* WMo [Cmmm], 6 GPa: LAK density of states within about 0.2 eV of the Fermi energy 0.434 states/eV per atom, avg. Fermi velocity vF 8.711 10⁵ m/s
* MoReS4 [R3m]: rev-vdW-DF2 density of states within about 0.2 eV of the Fermi energy 0.672 states/eV per atom
* WMoGeSi3 [Amm2], -0.75% uniaxial deformation along [010]: LDA (remark: doubtful) density of states within about 0.2 eV of the Fermi energy 0.119 states/eV per atom
* MnNiAl [P63/mmc]: PBE density of states within about 0.2 eV of the Fermi energy 0.651 states/eV per atom, spin polarisation of the electronic states near the Fermi level -43.46 %, maximum atom-resolved spin moment 2.984 μB
* NiFe [Pmmn], +1% biaxial strain parallel to (001): PBEsol density of states within about 0.2 eV of the Fermi energy 0.895 states/eV per atom, avg. Fermi velocity vF 2.822 10⁵ m/s, spin polarisation of the electronic states near the Fermi level -56.66 %, maximum atom-resolved spin moment 2.516 μB, strain-induced change in total energy 2.348 meV/atom, mean in-plane stress (negative in compression) 3.593 GPa [measured: unstrained Fe0.5Ni0.5 (alloy, Fm-3m): ordered moment 2.6 μB (for Fe, neutron diffraction and magnetometry)]
* B1 VC: SCAN density of states within about 0.2 eV of the Fermi energy 0.535 states/eV per atom, avg. Fermi velocity vF 4.926 10⁵ m/s
* NbMoCN [R3m]: PBE density of states within about 0.2 eV of the Fermi energy 0.388 states/eV per atom, avg. Fermi velocity vF 5.221 10⁵ m/s
* Nb4AsP3 [Pmm2]: WC (remark: doubtful) density of states within about 0.2 eV of the Fermi energy 0.131 states/eV per atom
* AgAl [P-6m2]: PW91 density of states within about 0.2 eV of the Fermi energy 0.242 states/eV per atom, avg. Fermi velocity vF 9.904 10⁵ m/s
* Pt3NiGeSi3 [Pm], 5 GPa: PBE density of states within about 0.2 eV of the Fermi energy 0.269 states/eV per atom
* NbC [P63/mmc], at the lattice parameters of NbN: PW91 density of states within about 0.2 eV of the Fermi energy 0.550 states/eV per atom, avg. Fermi velocity vF 4.274 10⁵ m/s
* SnPt2Se6 [P-3m1], +1% uniaxial deformation along [0001]: PBE+D3(BJ) density of states within about 0.2 eV of the Fermi energy 0.162 states/eV per atom, strain-induced change in total energy 0.173 meV/atom, longitudinal stress in uniaxial tension (+) or compression (−) 0.286 GPa
* AlB2-type YB2 [P6/mmm]: LAK density of states within about 0.2 eV of the Fermi energy 0.271 states/eV per atom, avg. Fermi velocity vF 6.616 10⁵ m/s
* Ni2Al5 [I4/mmm], +2.4% uniaxial deformation along [110]: PBEsol density of states within about 0.2 eV of the Fermi energy 0.320 states/eV per atom, longitudinal stress in uniaxial tension (+) or compression (−) 3.827 GPa
* FeCo2Ni [P4/mmm]: r2SCAN density of states within about 0.2 eV of the Fermi energy 0.743 states/eV per atom, spin polarisation of the electronic states near the Fermi level -60.07 %, maximum atom-resolved spin moment 2.944 μB
* TiTaO4 [P-4m2], 16 GPa: r2SCAN density of states within about 0.2 eV of the Fermi energy 0.459 states/eV per atom, spin polarisation of the electronic states near the Fermi level 80.77 %, maximum atom-resolved spin moment 0.604 μB
* β-V2N: vdW-DF-C09 density of states within about 0.2 eV of the Fermi energy 0.526 states/eV per atom
* AlCNi3 [Pm-3m], -2.25% biaxial strain in the (001) plane, other dimensions held: PBE density of states within about 0.2 eV of the Fermi energy 0.403 states/eV per atom, strain-induced change in total energy 18.75 meV/atom, mean in-plane stress (negative in compression) -12.74 GPa
* NiAg [R-3m], on the lattice of NiCu: PBEsol (remark: doubtful) density of states within about 0.2 eV of the Fermi energy 0.786 states/eV per atom
* TiMo5 [P4/mmm]: PBE (remark: doubtful: the k-mesh, or the interpolation on it, may be too coarse) density of states within about 0.2 eV of the Fermi energy 0.552 states/eV per atom
* Ti2Ru2CN [I-4m2]: PBE density of states within about 0.2 eV of the Fermi energy 0.713 states/eV per atom
* WTaSe2Te2 [P-6m2], +0.8% uniaxial strain along [1-100]: optB86b-vdW density of states within about 0.2 eV of the Fermi energy 0.556 states/eV per atom, strain-induced change in total energy 0.654 meV/atom, longitudinal stress in uniaxial tension (+) or compression (−) 1.064 GPa
* TaWCo6 [P-6m2]: LDA density of states within about 0.2 eV of the Fermi energy 0.941 states/eV per atom
* Au3Ag2In2Sn3 [Pm], 1.5 GPa: PBEsol density of states within about 0.2 eV of the Fermi energy 0.371 states/eV per atom
* PdFe2Co [P3m1]: WC density of states within about 0.2 eV of the Fermi energy 1.069 states/eV per atom, avg. Fermi velocity vF 2.412 10⁵ m/s, spin polarisation of the electronic states near the Fermi level -64.97 %, maximum atom-resolved spin moment 2.715 μB
* TiNbGe2 [R-3m]: r2SCAN density of states within about 0.2 eV of the Fermi energy 0.604 states/eV per atom, avg. Fermi velocity vF 3.632 10⁵ m/s
* NbMoSe4 [P-6m2]: LDA density of states within about 0.2 eV of the Fermi energy 0.471 states/eV per atom
* CeCu2SiGe [I4mm], +1.6% equibiaxial strain in (100), other strain components zero: PBEsol (remark: doubtful) density of states within about 0.2 eV of the Fermi energy 1.156 states/eV per atom, spin polarisation of the electronic states near the Fermi level 59.13 %, strain-induced change in total energy 7.584 meV/atom
* Tl5Sb4Bi [I-4m2]: r2SCAN+SOC density of states within about 0.2 eV of the Fermi energy 0.148 states/eV per atom
* TaTiN [P4/nmm]: r2SCAN density of states within about 0.2 eV of the Fermi energy 0.829 states/eV per atom
* ZrMo2 Laves phase, +1.6% biaxial strain parallel to (001): PBEsol density of states within about 0.2 eV of the Fermi energy 0.559 states/eV per atom, strain-induced change in total energy 6.880 meV/atom, mean in-plane stress (negative in compression) 3.713 GPa
* Li3Al2 [R-3m], +3.6% biaxial strain in the (11-20) plane: PBE+D3 density of states within about 0.2 eV of the Fermi energy 0.200 states/eV per atom